At the MEAM (force field) level, MnFeNi₆ (space group P4/mmm) (shear strain of +3.6% between the [110] and [001] directions) shows a total energy per atom referenced to zero strain of 4.596 meV per atom and a shearing stress (τ) of 3.634 GPa.
According to PBEsol, KVCl₆ (space group F-43m) (+1% strain applied along the [111] axis) has a total energy per atom referenced to zero strain of 0.028 meV per atom and a σ (uniaxial, tension positive) of 0.113 GPa.
According to PET-MAD-S 1.6+D3(BJ) (machine-learned potential), CuC2N3 (space group Cmcm) (+3.6% shear strain between [001] and [100]) has a total energy per atom referenced to zero strain of 0.147 meV per atom and a shearing stress (τ) of 0.090 GPa.
At the r2SCAN level, NaAg₂AlCl₆ (space group R3) ((10-10) biaxial strain, ε = +0.8%) shows a total energy per atom referenced to zero strain of 0.226 meV per atom and an avg. in-plane stress (+ = tension) of 0.340 GPa.